compound; space group; case; method; remark; lattice thermal conductivity κL at 200 K [W/mK]; lattice thermal conductivity κL at 400 K [W/mK]; lattice thermal conductivity κL at 600 K [W/mK]
zincblende Ge0.5Si0.5; F-43m, #216; Zr_Ge, ordered host, charge-neutral defect with zirconium relaxed off-center, defect density 1E20/cm³; HSE06 (partly with r2SCAN force constants) + T-matrix and Boltzmann transport; "the same calculation in r2SCAN missed its lab check; from a small supercell, whose images affect the defect strongly; the real, disordered material conducts heat much less well"; 59.6; 35.6; 27.3